Calculated properties

At the r²SCAN level, InAgTi$_5$Zr (Pmm2, no. 25) shows an electronic DOS in a window of about ±0.4 eV centered on the Fermi energy of 1.104 states/eV per atom, a Γ-point frequency of the computational cell's topmost phonon branch of 303.6 cm-1 and a ΔE$_{mix}$ vs. Pm$\bar{3}$ Zr$_6$AgIn and Pm$\bar{3}$ Ti$_6$AgIn of 23.61 meV per atom.

At the SOGGA level, AlNbTi$_6$C$_4$ (P$\bar{6}$m2, no. 187) shows an electronic DOS in a window of about ±0.4 eV centered on the Fermi energy of 0.458 states/eV per atom.